SrSnSe2 [Cm, monoclinic] by AFQMC => cohesive energy E_c 3.978 eV atom⁻¹